Computed values

Calculations on the (11-20) surface of delafossite CuInO2 [R-3m] (10.1 Å film) with LDA+U (remark: doubtful: it includes the strain energy of another functional's geometry) yield a specific surface energy of 1.2 J/m².

With DFT-PBE, we obtain for BaSrBi₃Sb₃ [P4̄m2, #115] (remark: doubtful: the cell and its end members may not have kept one structure) a ΔH_mix relative to BaSrBi₆ (P4/mmm) and BaSrSb₆ (P4/mmm) of -1.385 meV/atom.

With r2SCAN+rVV10, we obtain for Ga₂ScAlO₆ [P1, #1] a harmonic average of the effective mass of holes over crystal directions of 3.986 m_e and a ΔH_mix relative to GaAlO₃ (Cm) and GaScO₃ (Cm) of 3.055 meV/atom.

Calculations on Ga₆P₅As [C2, #5] with DFT-PBE yield a lowest zone-centre optic mode frequency (negative when imaginary) of 89.66 cm⁻¹.